{"compound": "trigonal BaCo2F6", "space_group": "P-31m", "system": "uniaxial strain ε = +0.8% along [11-20]", "method": "PBEsol+DMFT", "largest paramagnetic-state d-shell local moment at long times [Bohr magnetons]": 2.933, "largest equal-time local magnetic moment of any d shell [Bohr magnetons]": 2.944}